Computed values

SevenNet-l3i5 (machine-learned potential) predicts that Co7Mn (space group P4/mmm) has a G_VRH of 89.30 GPa, a Young's modulus E in the Hill approximation of 224.5 GPa, a frequency of the highest optical mode at Γ in the computed cell of 305.9 cm⁻¹, a Poisson's ratio from the Hill-averaged bulk and shear moduli of 0.257, a vL (polycrystal) of 5.404 km/s and a polycrystalline transverse sound velocity of 3.091 km/s.

EAM (force field) predicts that NiPt2Pd3Fe2 (space group Amm2) has a G_VRH of 57.35 GPa, a Young's modulus E in the Hill approximation of 156.3 GPa, a Poisson's ratio from the Hill-averaged bulk and shear moduli of 0.363, a vL (polycrystal) of 4.428 km/s, a polycrystalline transverse sound velocity of 2.056 km/s and a Debye characteristic temperature from elastic data of 289.8 K.

MACE-MPA-0 (machine-learned potential) gives Lu2SbO2 (space group I4/mmm) a G_VRH of 38.88 GPa, a Young's modulus E in the Hill approximation of 102.6 GPa, an elastic modulus C11 of 143.8 GPa, an elastic modulus C12 of 71.18 GPa, an elastic modulus C13 of 53.47 GPa and an elastic modulus C33 of 213.0 GPa.

DFT-PBEsol gives Y4CSn2 (space group I4/mmm) a G_VRH of 43.01 GPa, a Young's modulus E in the Hill approximation of 107.8 GPa, an elastic modulus C11 of 164.8 GPa, an elastic modulus C12 of 23.19 GPa, an elastic modulus C13 of 31.42 GPa and an elastic modulus C33 of 154.7 GPa.

MACE-MPA-0 (machine-learned potential) gives Ba5Hf4O13 (space group I4/mmm) a G_VRH of 78.92 GPa, a Young's modulus E in the Hill approximation of 199.2 GPa, an elastic modulus C11 of 266.7 GPa, an elastic modulus C12 of 76.31 GPa, an elastic modulus C13 of 80.31 GPa and an elastic modulus C33 of 250.2 GPa.

SevenNet-l3i5 (machine-learned potential) gives Mo3Co5 (space group P4/mmm) (remark: not the ground state; doubtful: it relaxed to a cell whose proportions differ from the given one's by over 8%) a G_VRH of 55.00 GPa, a Young's modulus E in the Hill approximation of 154.1 GPa, an elastic modulus C11 of 267.7 GPa, an elastic modulus C12 of 255.0 GPa, an elastic modulus C13 of 216.1 GPa and an elastic modulus C33 of 454.1 GPa.

GFN1-xTB (tight binding) predicts that Al4PAs3 (space group Amm2) (on the lattice of Ga4PAs3) has a G_VRH of 26.51 GPa, a Young's modulus E in the Hill approximation of 65.30 GPa, a Poisson's ratio from the Hill-averaged bulk and shear moduli of 0.231, a vL (polycrystal) of 4.871 km/s, a polycrystalline transverse sound velocity of 2.880 km/s and a Debye characteristic temperature from elastic data of 331.1 K.

DFT-r2SCAN predicts that GaTlF6 (space group R-3) has a G_VRH of 24.64 GPa, a Young's modulus E in the Hill approximation of 59.70 GPa, an elastic modulus C11 of 59.13 GPa, an elastic modulus C12 of 3.53 GPa and an elastic modulus C13 of 32.40 GPa.